According to r²SCAN+D3(BJ)-ATM, monoclinic Ca2MgN2 (C2/m) (biaxially strained by +1% in the (001) plane, cell otherwise fixed) has a strain energy Es of 1.950 meV atom⁻¹ and an average in-plane stress (tensile positive) of 1.786 GPa. At the HSE06 hybrid DFT level, GaInAs2 (R-3m) shows a ΔHf of -0.05 eV per atom. At the PET-OMAD-S (machine-learned potential) level, niobium germanium carbide MAX phase (P6_3/mmc) shows a ΔHf of -0.63 eV per atom. At the r²SCAN+rVV10 level, orthorhombic CdPtSn2O6 (Cmmm) (pressurized to 1.5 GPa) shows a calculated bandgap of 0.00 eV. At the optB88-vdW level, spinel MgV2O4 (Fd-3m) (remark: not the ground state) shows a calculated bandgap of 0.00 eV. According to HSE06 hybrid DFT, trigonal Ti3TaSn2 (P-3m1) has a lowest zone-centre optic mode frequency (negative when imaginary) of 94.99 cm-1. At the DFT (PBEsol) level, orthorhombic ordered Sn0.625Si0.375 (Amm2) shows a ΔHf of 0.14 eV per atom. At the DFT-LDA level, trigonal BaLaZn2Si2 (P-3m1) (biaxially strained by +2% in the (0001) plane) shows a DOS within ~0.2 eV of EF of 0.619 states/eV per atom.